transition-state theory on RPBE//r²SCAN+rVV10 run on clean Si(111)-2×2 with adatoms, reaction SiH3Cl(g) → SiH3* + Cl* (dissociative adsorption; SiH3 goes to the Si rest atom and Cl to the Si adatom) at an adatom and the nearest rest atom (bare Si and bare Si), 1.54 nm² cell (remark: r2SCAN+rVV10 missed its lab check on barriers) finished: base-10 logarithm of the forward reaction rate (s⁻¹ per vacant site) for the gaseous reactant at 1 Torr and 400 °C = -1.2, base-10 logarithm of the forward reaction rate (s⁻¹ per vacant site) for the gaseous reactant at 1 Torr and 600 °C = -0.4, base-10 logarithm of the forward reaction rate (s⁻¹ per vacant site) for the gaseous reactant at 1 Torr and 800 °C = 0.1, base-10 logarithm of the forward reaction rate (s⁻¹ per vacant site) for the gaseous reactant at 1 Torr and 1000 °C = 0.5
transition-state theory on HSE06-D3(BJ)//r²SCAN+rVV10 run on α-cristobalite SiO2(101) slab terminated with F at an areal density of 4.9 nm⁻², etch step (*O)3SiF + HCl(g) → (*O)2SiClF + *OH (HCl breaking the Si-O back bond), 1.63 nm² cell (remark: r2SCAN+rVV10 missed its lab check on barriers) finished: base-10 logarithm of the reaction rate in s⁻¹ per unoccupied site, starting from the gaseous reactant at 1 Torr and 25 °C = -20.3, base-10 logarithm of the reaction rate in s⁻¹ per unoccupied site, starting from the gaseous reactant at 1 Torr and 250 °C = -10.6, base-10 logarithm of the reaction rate in s⁻¹ per unoccupied site, starting from the gaseous reactant at 1 Torr and 600 °C = -5.3, common logarithm of the rate coefficient in s⁻¹ for crossing the barrier from the adsorbed state at 25 °C = -15.0, common logarithm of the rate coefficient in s⁻¹ for crossing the barrier from the adsorbed state at 250 °C = -4.2